{"formula": "aqueous [Sn(C3H2O4)2]²⁻", "case": "seesaw, singlet, ligand bound by 4 carboxyl O; ligand, in any protonation state: malonate", "xc": "B3LYP-D4/C-PCM with no outer waters", "zero-point energy [kJ/mol]": 282.0, "number of atoms coordinated to Sn": 4}